Computed values

Calculations on a Ga atom (bonded to 4 O at 1.82 to 1.87 Å) in In-Ga-O in the amorphous phase (In:Ga at. ratio 1:2) (pristine, quenched model 4) with r²SCAN (remark: such values missed their lab check; a learned potential made the glass) yield a C_Q (e²qQ/h) of ⁷¹Ga of -19.0 MHz and a quadrupolar asymmetry parameter η<sub>Q</sub> of 0.88.
With harmonic transition-state theory on RPBE//rev-vdW-DF2, we obtain for the reaction Ru(C6H6)* + O* → Ru(cyclo[CCHCHCHCHCH])* + OH* on Ru(0001) (remark: an adsorbate's ring lies on the surface, and has nearly left its metal) a log10 of the reverse rate constant in s⁻¹ at 300 °C, per site at unit coverages of 7.3.
With PBEsol on HSE06 geometries, we obtain for a complex of a Mg atom occupying a Ga lattice site and a Fe atom occupying a Ga lattice site (Mg<sub>Ga</sub>–Fe<sub>Ga</sub>) in hexagonal GaN (charge -1, spin 5/2, about Cs symmetry, nucleus: Ga with 4 N at 1.91 to 1.96 Å, 3.16 Å from the atom with the most spin, mean of 2 alike) (remark: the isotropic part lacks core polarization) a ⁶⁹Ga isotropic hyperfine coupling of 13.0 MHz and a ⁶⁹Ga anisotropic hyperfine parameter b (A∥ = a + 2b) of 1.71 MHz.
With LDA, we obtain for (Ca, Sn) co-doped layered hexagonal AlN with 25% Ca and 25% Sn on the cation sites, layers held flat (0 GPa, Al<sub>24</sub>Ca<sub>12</sub>Sn<sub>12</sub>N<sub>48</sub> quasirandom supercell, single configuration) (remark: not checked against measurements) a relative energy with respect to the wurtzite phase of 166.9 meV per formula unit.
Calculations on an O atom (neighbours Zn at 1.88 Å (which has 4 O), Zn at 1.89 Å (3 O), Zn at 1.95 Å (4 O), Zn at 2.09 Å (5 O); 2.82 Å from the defect) at interstitial H (charge -1; as H on metal; nearest metals Zn at 1.6 Å, Zn at 1.8 Å, Zn at 3.0 Å, Zn at 3.0 Å and Zn at 3.2 Å) in Ga-Zn-O in the amorphous phase (Ga:Zn at. ratio 1:5) with LAK on r2SCAN geometries (remark: such values missed their lab check; a learned potential made the glass; usually not the lowest form at this charge) yield a nuclear quadrupole coupling constant C_Q of ¹⁷O of 1.12 MHz and a quadrupolar asymmetry parameter η<sub>Q</sub> of 0.58.
With optB88-vdW on rev-vdW-DF2 geometries, we obtain for an ordered monolayer of the sulfonic acid C10H5F17O3S (R-SO3H → RSO3* + H*, R = 1H,1H,2H,2H-perfluorodecyl, H* on a surface anion) on bare rutile SnO2(110) (2.33 molecules per nm², 1 per cell) (remark: not checked against measurements; sensitive to the slab's thickness) an energy change per molecule on reaction of the gas with the uncoated surface (negative if energy is released) of -4.25 eV.
With GGA-PBEsol, we obtain for randomly distributed Cu_W substitutional defects in W (Im-3m, #229) (3.0 defects per 100 lattice sites) a typical nearest-neighbour Cu–Cu separation of 5.35 angstrom, a typical nearest-neighbor distance from Cu to W of 2.71 angstrom and a typical nearest-neighbour W–W separation of 2.71 angstrom.
Calculations on the reaction of HCl with Ga(OH)<sub>2</sub>(H<sub>2</sub>O)–NHGa(OH)<sub>2</sub>(H<sub>2</sub>O) (model compound for GaN) that cleaves the Ga–N linkage in aqueous solution (3 extra explicit H2O, [preassociated etchant] = 1 M, via initial coordination of the entering group to the metal) with PBE0-D3(BJ)/SMD//B3LYP-D4 (remark: this method missed its lab check; includes the metal's uptake of water; the metal may hold too few waters; forms with a further bridge, which can be much lower, were left out) yield a reactant-complex free energy at 25 °C, referenced to the free reactants of -31.6 kJ/mol.